interstitial-site O at the 77° asymmetric boundary joining (9 -5 -4 -3) and (-3 8 -5 -7) grain surfaces in Ru (hcp) (site ranked 3 of 116 from the most stable by a learned potential, 1.09 solute atoms per nm²) was studied in RPBE (remark: not checked against measurements), where its segregation energy relative to the most stable bulk Ru site (negative = bound) equals -2.15 eV.